At the r2SCAN+rVV10 level, an M-phase (P21/c) ZrO$_2$ (010) film with 6 layers of metal ions and vacuum on both sides (1 O_ads (peroxide)/27 Å² on each face) (remark: not checked against measurements) shows a cation layer 1–2 spacing (surface layer = 1, avg. of both sides) of 2.393 Å, a cation layer 2–3 spacing (surface layer = 1, avg. of both sides) of 2.663 Å and a cation layer 3–4 spacing (surface layer = 1, avg. of both sides) of 2.600 Å.

According to r2SCAN+rVV10, an unsupported 12-cation-layer (011) slab cleaved from ferroelectric o-HfO$_2$ (Pca21) (polar direction c, 37 Å² surface cell with 1 F⁻ attached to the positive face and 1 O exchanged for F on the negative face) (remark: not checked against measurements) has an interlayer spacing between cation layers 1 and 2 (numbered from the positively polarized surface) of 1.391 Å, an interlayer spacing between cation layers 2 and 3 (numbered from the positively polarized surface) of 1.965 Å, an interlayer spacing between cation layers 3 and 4 (numbered from the positively polarized surface) of 1.728 Å, an interlayer spacing between cation layers 4 and 5 (numbered from the positively polarized surface) of 1.807 Å, an interlayer spacing between cation layers 5 and 6 (numbered from the positively polarized surface) of 1.763 Å and an interlayer spacing between cation layers 6 and 7 (numbered from the positively polarized surface) of 1.785 Å.

According to r2SCAN+rVV10, an M-phase (P21/c) Hf$_{0.5}$Zr$_{0.5}$O$_2$ (100) film with 6 layers of metal ions and vacuum on both sides (Hf and Zr ordered in alternating planes, 1 × (O → NH) per face per 27 Å² surface cell) (remark: not checked against measurements) has a cation layer 1–2 spacing (surface layer = 1, avg. of both sides) of 2.131 Å, a cation layer 2–3 spacing (surface layer = 1, avg. of both sides) of 2.784 Å and a cation layer 3–4 spacing (surface layer = 1, avg. of both sides) of 2.246 Å.